[r2SCAN meta-GGA] rhombohedral barium titanate, Rh at the Ti position (Rh_Ti) (remark: the spin is unsure): on-site magnetic moment of Rh in the +1 charge state, integrated over the PAW sphere = 1.06 μ_B, on-site magnetic moment of Rh in the 0 charge state, integrated over the PAW sphere = 0.60 μ_B, on-site magnetic moment of Rh in the -2 charge state, integrated over the PAW sphere = 0.75 μ_B